Calculated properties

Compound, Case, Theory, Remark, "Segregation energy at the most stable site, relative to a substitutional site in bulk Si (negative = favorable segregation) [eV]"
substitutional C at the Σ5 (210)[001] symmetric tilt grain boundary in diamond-structure Si, "in charge state 0, with 0.99 nm² of boundary area per solute atom", HSE06, not checked against measurements, -0.44